Within DFT-LDA, HfTe2 [#186] (remark: doubtful: it includes the strain energy of another functional's geometry) is found to have a formation enthalpy of -0.78 eV/atom.

Within GGA-PBEsol, Pd2Ni2SnGe [#12] is found to have an electronic DOS in a window of about ±0.4 eV centered on the Fermi energy of 0.282 states/eV per atom, a shear modulus (VRH average) of 31.27 GPa, a Young's modulus (Voigt–Reuss–Hill average) of 88.15 GPa, a VRH Poisson's ratio of 0.410, a polycrystalline longitudinal sound velocity of 4.524 km s⁻¹ and a shear sound speed (polycrystalline) of 1.770 km s⁻¹.